elementary step CH3CHC(O)CHC* + * → CH3CC(O)CHC* + H* on Ru(0001); rev-vdW-DF2; C-H distance in the transition state (breaking bond) 1.68 Å; magnitude of the transition state's imaginary frequency (rigid slab) 784 cm-1; net Bader charge on the adsorbate in the transition state -1.12 e; zero-point correction to the forward barrier -0.17 eV
Langmuir–Hinshelwood step cyclo[CCHCH(O)CHCHCH](a) + O(a) → cyclo[CCCH(O)CHCHCH](a) + OH(a) over Ir(211); rev-vdW-DF2; C-H distance in the transition state (breaking bond) 1.59 Å; H-O distance in the transition state (forming bond) 1.13 Å; magnitude of the transition state's imaginary frequency (rigid slab) 916 cm-1; net Bader charge on the adsorbate in the transition state -1.33 e; zero-point correction to the forward barrier -0.18 eV